Calculated properties

Crystal; Space group; Case; Functional; Remark; Enthalpy of formation [eV/atom]; experiment
CaPd2InGa; P4/nmm; -; PET-OMat-S (machine-learned potential); -; -0.69; -
triclinic Cu1 Lu2 O6 Sc1; P1̄; -; HSE06; -; -2.90; -
TiSi3C4; P3m1; -; HSE06; doubtful: it includes the strain energy of another functional's geometry; -0.26; -
CsIrS2; P63/mmc; -; r2SCAN+D3(BJ); -; -0.90; -
trigonal Ag5 Pd1 Sn2; P3m1; -; PBEsol; -; 0.01; -
monoclinic Ir1 Ni1 Y2; P2₁/m; -; PET-OMat-S (machine-learned potential); -; -0.67; -
tetragonal Rh1 Sc2 Zn1; P4/mmm; -; PET-OMat-S (machine-learned potential); -; -0.69; -
cubic tricopper germanide (Cu₃Ge); Pm3̄m; -; PBEsol; -; -0.01; -
tetragonal In2 Rh2 Zn1; P4/mbm; -; r2SCAN; -; -0.44; -
triclinic Al2 Ga1 La1 O6; P1̄; -; r2SCAN; -; -3.06; -
tetragonal gallium(III) antimonide (GaSb); I4̄m2; -; PBEsol; -; -0.01; GaSb (F-43m): formation enthalpy -41.8 kJ/mol (298 K)
YGa3; R-3m; -; vdW-DF3-opt2; doubtful: it includes the strain energy of another functional's geometry; -0.57; -
hexagonal Ga1 Hf3 Mn3 Sb2; P6̄2m; -; rev-vdW-DF2; doubtful: it includes the strain energy of another functional's geometry; 0.00; -
Ti2Ni2AlBi; I-42d; -; r2SCAN; -; -0.46; -
monoclinic Hf2 Se6 Sn1; C2/m; -; SevenNet-0 (machine-learned potential); doubtful: it includes the strain energy of another functional's geometry; -1.02; -
InGa5Sb3As3; Pmm2; -; BEEF-vdW; doubtful: it includes the strain energy of another functional's geometry; -0.19; -
monoclinic Pd1 Se6 W1 Zr1; Cm; two-dimensional structure, 1 layer; PET-OMat-S (machine-learned potential); doubtful: it includes the strain energy of another functional's geometry; -0.64; -
monoclinic Ag7 Au1 Ca2 P4; Pm; -; PET-MAD-S 1.6 (machine-learned potential); -; -0.35; -
tetragonal As1 Fe1 K1; P4/nmm; -; LDA; doubtful: it includes the strain energy of another functional's geometry; -0.35; -
monoclinic La1 Lu4 O12 Y3; Pm; -; r2SCAN; doubtful: it includes the strain energy of another functional's geometry; -3.83; -
monoclinic ordered Cd₀.₂₅Zn₀.₇₅S₀.₅Se₀.₅; Cm; -; SOGGA; doubtful: it includes the strain energy of another functional's geometry; -0.63; -
PdAuSn; I4mm; -; LDA; doubtful: it includes the strain energy of another functional's geometry; -0.30; -
tetragonal B2 Co1 Fe1 La1; I4̄m2; -; OFR2; doubtful: it includes the strain energy of another functional's geometry; -0.47; -
hexagonal Ca5 Mg1; P6̄m2; -; r2SCAN; -; 0.04; -